First-principles data

Formula  System  Method  Remark  Result
gas-phase dissociative electron attachment e⁻ + SiCpH2 → SiH2 + Cp⁻  -  ωB97M-V//ωB97X-D3(BJ)  not checked against measurements  minimum energy thermochemically required for the reaction at 0 K 0.11 eV
elementary step cyclo[CH2CH2CH2CH2CH2]* → cyclo[CH2CH2CH2CH2CH]* + H* on the Ru(0001) surface  -  harmonic transition-state theory on RPBE//rev-vdW-DF2  -  lg(k_rev/s⁻¹) at 300 °C, site-normalised, unit coverages 8.9; log10 of the reaction probability per incident gas molecule at 300 °C -13.1
the reaction CH2NH2* → CHNH2* + H* on Si-terminated C49-TiSi2(021) (axes a < c < b)  -  r2SCAN+rVV10//rev-vdW-DF2  not checked against measurements  reaction energy at infinite separation of the adsorbed species 0.48 eV
Ga-site Sn near the a-Al2O3/a-InGaZnO4 interface  a-InGaZnO4 side of interface 1, d = 2.5 Å  TASK  one site in one model; shallow levels aren't counted  equilibrium charge state over the entire bandgap of amorphous InGaZnO4 1 e
amorphous Ta2O5 surface bearing 4.7 OH groups per nm²  reaction [C4H9O3P]H* + HfCl4 → [C4H9O3P]HfCl3* + HCl at a full inhibitor layer of butylphosphonic acid (bound by BuPO3H2 + OH* → PC4H10O3* + H2O; 4.7 per nm²), less one molecule per cell,, supercell area of 1.27 nm²  r2SCAN+rVV10  not checked against measurements; a chelated product may be lower; one patch of a glass that a learned potential made; the reference layer relaxed to a lower form; the slab has a lower form  reaction energy from the separated reactants to the separated products -0.34 eV
Sc-substituted polar orthorhombic Hf0.5Zr0.5O2 with Sc on 6.25% of cation sites, having compensating vacancies on 1.56% and uncompensated vacancies on 3.12% of its O sites  zero external stress, random alloy modelled by one Hf15Zr15Sc2O61 SQS  HSE06  not checked against measurements  computed band gap E_g (counting any defect levels) 2.16 eV
Hf0.5Zr0.5O2:Al (Pca2₁, 6.25% cation-site substitution, 1.56% of O sites vacant for charge balance)  (111)-oriented film at +2% biaxial strain, single Hf15Zr15Al2O63 special quasirandom structure  HSE06 on r2SCAN+rVV10 geometries  not checked against measurements  computed band gap E_g (counting any defect levels) 5.11 eV
methylated a-SiO2 (SiOCH model) with 2.8 Si-CH3 and 1.4 OH per nm²  reaction [C2H3O2]* + Ru(tmm)(CO)3 → [C2H3O2]Ru(tmm)(CO)2* + CO (Ru(tmm)(CO)3 = tricarbonyl(trimethylenemethane)ruthenium) at a full inhibitor layer of acetic acid (bound by AcOH + OH* → C2H3O2* + H2O; 0.7 per nm²), supercell area of 1.45 nm²  r2SCAN+rVV10  an unconfirmed saddle; one patch of a glass that a learned potential made; the slab may have a lower form  transition-state Ru–O distance (reacting atoms) 2.69 Å; transition-state Ru–C distance (reacting atoms) 2.86 Å
loss of one H atom from adsorbed C2H2 to the Si/Ti-terminated Ti5Si3(0001) surface, leaving CHC* and H*  -  rev-vdW-DF2  this method missed its lab check; the program warned about an electronic state; the barrier may be too low, as DFT didn't follow the whole path  activation energy (E_a) relative to the adsorbed reactant state 1.06 eV; apparent activation energy relative to the gas-phase reactant -3.31 eV
B on the Si site at the (011) twin boundary in MnP-type NiSi  3.01 at/nm² of solute  PBEsol + Landauer transport  the same calculation in r2SCAN missed its lab check on pure metals' clean boundaries; may not be converged  Δγ_GB (specific resistance change from the clean GB) 0.070 fΩ m²; areal resistance 1.85 fΩ m²; mean electron reflectivity 51.3 %; areal Landauer conductance 0.2777 ×10¹⁵ S/m²
bare Mo(110)  C atom (in C4F4; bonded to C and F, and to 3 Mo of the surface) of reacted hexafluorobutadiene (split into C4F4 (on Mo) and 2 × F (on Mo)), coverage 0.89 per nm²  RPBE ΔSCF on r2SCAN+rVV10 geometries  not checked against measurements; other products may be lower  C 1s binding energy shift with respect to C bound to 2 F and another C in gaseous C4F6 (adsorbate-free surface's work function added) -5.99 eV
Ni in place of one Si atom 3.1 Å below the Ni-terminated δ-Ni2Si(100) surface  axis convention b < a < c  r2SCAN+rVV10 on rescaled rev-vdW-DF2 geometries  the same calculation in rev-vdW-DF2 missed its lab check on pure metals  segregation energy E_seg with respect to the same type of site at a depth of 3.5 Å (negative if this site is favoured) 0.30 eV
interstitial O at the Σ11 (113)[1-10] symmetric tilt grain boundary in fluorite CoSi2  1.07 at/nm² of solute  LAK + Landauer transport  the same calculation in r2SCAN missed its lab check on pure metals' clean boundaries; may not be converged  Δγ_GB (specific resistance change from the clean GB) 0.18 fΩ m²; areal resistance 2.24 fΩ m²; mean electron reflectivity 64.0 %; areal Landauer conductance 0.2857 ×10¹⁵ S/m²
β-Si3N4(0001) with surface densities of 6.0 nm⁻² for NH2 and 6.0 nm⁻² for NH  band of the bend of NH bonded to two Si (the 3rd highest in wavenumber of 4 such; one mode per cell) at the reacting site after the step N-H* + Si(nPr)Cl3 → N-Si(nPr)Cl2* + HCl, simulation cell of 1.5 nm²  rev-vdW-DF2  such values missed their lab check in r2SCAN+rVV10; the product may have lower forms  harmonic normal-mode frequency 1151 1/cm
adsorbed Cu monomer on Ir(111) stretched biaxially by 1.5%  -  transition-state theory on PBEsol with r2SCAN+rVV10's prefactor  not checked against measurements  Γ_hop per path in the easiest direction at 25 °C 3.8e+09 s⁻¹; Γ_hop per path in the easiest direction at 100 °C 1.4e+10 s⁻¹; Γ_hop per path in the easiest direction at 250 °C 5.8e+10 s⁻¹
sphalerite SeZn  antimony at the zinc position (Sb_Zn)  r²SCAN  -  nearest-neighbor Sb-Se distance (charge state 0) 2.68 Å; off-center displacement of Sb (charge state 0) 0.90 Å; nearest-neighbor Sb-Zn distance (charge state -1) 2.67 Å; off-center displacement of Sb (charge state -1) 1.05 Å